Q: What does DFT (r2SCAN) give for the (100) surface of Au2ZrAl (Fm-3m) (ending in half a plane of Au over ZrAl)?
A: The outward relaxation of surface Au atoms relative to the slab center is -0.27 Å.

Q: What does hybrid DFT (HSE06) give for Mg2CdBr6 (P-31m)?
A: The computed monolayer bandgap Eg is 5.19 eV.